Crystal, Symmetry, Method, Result
Zr4InBiN2, P-6m2, r2SCAN meta-GGA, resistivity times mean free path along worst axis 52.7 ×10⁻¹⁶ Ω m²
Sc2Mg2CuAu2Zn, P-4m2, r2SCAN meta-GGA, resistivity times mean free path along worst axis 11.7 ×10⁻¹⁶ Ω m²
ScTiAs, I4/mmm, r2SCAN meta-GGA, resistivity times mean free path along worst axis 31.8 ×10⁻¹⁶ Ω m²
YNiSiC, P4/nmm, r2SCAN meta-GGA, resistivity times mean free path along worst axis 19.4 ×10⁻¹⁶ Ω m²
MoFeGaC, P-3m1, r2SCAN meta-GGA, resistivity times mean free path along worst axis 83.4 ×10⁻¹⁶ Ω m²
Sr2PdSi2, C2/m, r2SCAN meta-GGA, resistivity times mean free path along worst axis 105 ×10⁻¹⁶ Ω m²
Cs2UTe3O12, R-3m, r2SCAN meta-GGA, resistivity times mean free path along worst axis 897 ×10⁻¹⁶ Ω m²; spin polarisation of current 14 %
Mg6Rh5, Immm, r2SCAN meta-GGA, resistivity times mean free path along worst axis 17.5 ×10⁻¹⁶ Ω m²
MgNiP, P4/nmm, r2SCAN meta-GGA, resistivity times mean free path along worst axis 17.1 ×10⁻¹⁶ Ω m²
ZrTiAs, I4/mmm, r2SCAN meta-GGA, resistivity times mean free path along worst axis 56.9 ×10⁻¹⁶ Ω m²
La3RhIrPdSn3, P-6, r2SCAN meta-GGA, resistivity times mean free path along worst axis 31.0 ×10⁻¹⁶ Ω m²
Mg4PdGa3, Pmm2, r2SCAN meta-GGA, resistivity times mean free path along worst axis 31.0 ×10⁻¹⁶ Ω m²